DFT results

Bi2Mn2Sr [P-3m1, #164] (on the lattice of CaMn2Bi2) was studied in DFT (r2SCAN), where its mean nearest-neighbor separation equals 2.944 Å and its average distance from the Sr site to its 6 nearest neighbors equals 3.332 Å. Within DFT (r2SCAN), In3Au4Zn [P4/mmm] (on the lattice of Mg3Au4Zn) is found to have a mean nearest-neighbor separation of 2.787 Å and an average first-shell bond length around the In site of 2.981 Å. Within DFT (r2SCAN), Hf3Pt3Ge2C [I-4m2] (on the lattice of Ti3Pt3Ge2C) is found to have a mean nearest-neighbor separation of 2.494 Å and an average first-shell bond length around the Hf site of 2.719 Å. Within DFT (r2SCAN), ordered AlP0.5As0.5 [P-4m2, #115] (+2.4% uniaxial strain along [001], other dimensions held) is found to have a mean nearest-neighbor separation of 2.419 Å, a distance from arsenic to the closest atom in its first coordination shell of 2.460 Å and a longest As–neighbour distance in the first coordination sphere of 2.460 Å.